First-principles data

When GeSn3O8 (Pmmm) is calculated with DFT (PBEsol), the mean atomic volume is 12 Å^3/atom.

When BaPb$_3$S$_4$ (Cmmm, no. 65) (under uniaxial strain of +0.8% in the [010] direction) is calculated with DFT (r2SCAN), the softest optical mode frequency at q = 0 (negative if unstable) is -85.52 cm⁻¹.

When Lu$_2$NS (P6$_3$/mmc, no. 194) is calculated with PET-OMat-S (machine-learned potential), the mean atomic volume is 16 Å^3/atom.

We ran DFT (r2SCAN) on As$_4$Ga$_3$In$_2$N (R3m, no. 160) (biaxially strained by +1% in the (0001) plane) and found that its length of lattice vector a is 4.015 angstrom, its c lattice constant is 48.60 angstrom, its density ρ is 5.524 g/cm3, its avg. NN distance r$_{NN}$ is 2.350 angstrom, its minimum first-shell distance around In is 2.382 angstrom and its longest center-to-vertex distance in the In coordination polyhedron is 2.651 angstrom.